{"compound": "monoclinic ZrO2", "space_group": "P21/c", "system": "Ir on Zr's site, charge +2, spin 3/2, about C1 symmetry, nucleus: Zr with 7 O at 2.04 to 2.25 Å, 3.23 Å from the atom with the most spin", "method": "DD-PBE0 on HSE06 geometries", "remark": "hardly checked against measurements for such a metal; the isotropic part lacks core polarization", "⁹¹Zr dipolar hyperfine term T (A∥ = a_iso + 2T) [MHz]": -1.05}